Within HSE06 on r2SCAN geometries, an O atom (bonded to 1 In, 1 Ga and 2 Zn; 3.10 Å from the defect) at interstitial H (charge -1; as a hydroxyl; nearest metals Ga at 2.6 Å, Zn at 2.6 Å, Zn at 2.7 Å, In at 3.0 Å and Ga at 3.2 Å) in amorphous InGaZnO4 (remark: such values missed their lab check; a learned potential made the glass; it may ionize in a larger cell; metals trap two of the electrons, and in HSE06 such forms are almost never as stable as charge +1; includes a lasting rearrangement of the glass) is found to have an oxygen-17 quadrupolar coupling C_Q of -2.88 MHz.
Within LAK on r2SCAN geometries, an O atom (bonded to 2 In, 1 Ga and 2 Zn at 1.97 to 2.60 Å) in In-Ga-Zn oxide (amorphous, 2:2:1 metal atomic ratio) (no defects, quench #3) (remark: such values missed their lab check; a learned potential made the glass) is found to have an oxygen-17 quadrupolar coupling C_Q of -2.36 MHz.
Within r2SCAN with semicore states, an O atom (bonded to 1 In and 3 Zn at 1.95 to 2.28 Å) in amorphous InZnO_x (In/Zn = 1/1) (no defects, quench #4) (remark: such values missed their lab check; a learned potential made the glass) is found to have an oxygen-17 quadrupolar coupling C_Q of -2.24 MHz.
An O atom (bonded to 3 In at 2.05 to 2.15 Å) in am-In$_{2}$O$_{3}$ (no defects, quench #4) was studied in LAK on r2SCAN geometries (remark: such values missed their lab check; a learned potential made the glass), where its oxygen-17 quadrupolar coupling C_Q equals 3.25 MHz.
Within HSE06 on r2SCAN geometries, an O atom (bonded to 2 Ga and 1 Zn; 3.60 Å from the defect) at an O vacancy (charge +2; the missing O was bonded to 2 In and 1 Zn; nearest metals In at 2.2 Å, In at 2.5 Å, Zn at 2.7 Å, Ga at 3.4 Å and Ga at 3.5 Å) in In-Ga-Zn oxide (amorphous, 1:3:2 metal atomic ratio) (remark: such values missed their lab check; a learned potential made the glass; includes a lasting rearrangement of the glass) is found to have an oxygen-17 quadrupolar coupling C_Q of 6.11 MHz.
Within LAK on r2SCAN geometries, an O atom (bonded to 1 Ga and 2 Zn; 2.73 Å from the defect) at interstitial H (charge -1; as a hydroxyl; nearest metals Zn at 2.3 Å, Zn at 2.4 Å, In at 2.5 Å, Zn at 2.8 Å and Zn at 3.1 Å) in In-Ga-Zn oxide (amorphous, 1:1:2 metal atomic ratio) (remark: such values missed their lab check; a learned potential made the glass; metals trap two of the electrons, and in HSE06 such forms are almost never as stable as charge +1) is found to have an oxygen-17 quadrupolar coupling C_Q of -3.92 MHz.
Within DFT-r2SCAN, an O atom (bonded to 2 In and 2 Ga; to 1 In and 2 Ga without the defect; 3.27 Å from the defect) at interstitial H (charge -1; as a hydroxyl; nearest metals Zn at 2.3 Å, Ga at 2.5 Å, Ga at 2.5 Å, Zn at 2.6 Å and Zn at 2.8 Å) in In-Ga-Zn oxide (amorphous, 2:1:2 metal atomic ratio) (remark: such values missed their lab check; a learned potential made the glass; metals trap two of the electrons, and in HSE06 such forms are almost never as stable as charge +1) is found to have an oxygen-17 quadrupolar coupling C_Q of 4.48 MHz and a η$_{Q}$ of 0.87.
Within LAK on r2SCAN geometries, an O atom (bonded to 3 In and 1 Zn; 3.53 Å from the defect) at interstitial H (charge -1; as a hydroxyl; nearest metals In at 2.6 Å, In at 2.6 Å, Ga at 2.7 Å, Zn at 2.8 Å and In at 3.1 Å) in In-Ga-Zn oxide (amorphous, 3:1:2 metal atomic ratio) (remark: such values missed their lab check; a learned potential made the glass; it may ionize in a larger cell; metals trap two of the electrons, and in HSE06 such forms are almost never as stable as charge +1) is found to have an oxygen-17 quadrupolar coupling C_Q of 2.96 MHz.